Calculated properties

Crystal  Space group  System  observed  Functional  E_vac − E_VBM [eV]
Cs2TeO4  Pnma  (001) surface  -  r2SCAN  5.8
Ba2CaSi4B2O14 (1 0 1) surface  I-42m, #121  -  -  r2SCAN  4.8
LiCaCoF6  P-31c  (10-10) surface, no spin  -  r2SCAN  6.9
Cs3AuSn4 (1 1 0) surface  Pmmn, #59  -  -  r2SCAN  2.1
RbNa2P (1 1 1) surface  Fm-3m, #225  -  -  r2SCAN+rVV10  1.8
MgBe2N2 (10-11) surface  P-3m1, #164  -  -  r2SCAN  4.1
SrCu2O2  I41/amd  (100) surface  -  r2SCAN  3.8
NaCl (1 0 0) surface  -  -  NaCl (Fm-3m): ionisation energy 8.54 eV (photoelectric threshold)  r2SCAN+rVV10  7.0
Li2CuSb (1 1 0) surface  F-43m, #216  -  -  r2SCAN+rVV10  3.4
TlCuMnS2 (0 0 1) surface  I-4m2, #119  -  -  r2SCAN  3.7
MgFeGaO4 (1 1 0) surface  Imma, #74  -  -  r2SCAN+U  5.7
MgCd2S3 (1 0 0) surface  Cmc2_1, #36  -  -  r2SCAN  6.6
MgZrN2  I41/amd  (001) surface  -  r2SCAN  4.1
scheelite-type ZrSiO4 (0 0 1) surface  -  -  -  r2SCAN  7.7
Mg3BN3 (1 1 0) surface  P4/mmm, #123  -  -  r2SCAN  3.8
YO(OH)  P21/m  (001) surface  -  r2SCAN+rVV10  4.9
Ag4(SO4)Te (1 0 0) surface  P2_13, #198  -  -  r2SCAN  6.2
CaNi4O8 (01-18) surface  R-3m, #166  -  -  r2SCAN  5.5
ordered CdSiSb1.5P0.5 (1 0 1) surface  C2, #5  -  -  r2SCAN  5.0
KH (1 0 0) surface  Fm-3m, #225  -  -  r2SCAN  4.1
CsCoF6 (1 1 -1) surface  R-3m, #166  -  -  r2SCAN  8.8
Ga4GeSb2Se (1 0 2) surface  I-42m, #121  -  -  r2SCAN+rVV10  4.9
CsTa(PO4)2  C2/m  (001) surface  -  r2SCAN+rVV10  5.8
1T-PtS2 (0001) surface  -  -  -  r2SCAN+rVV10  6.0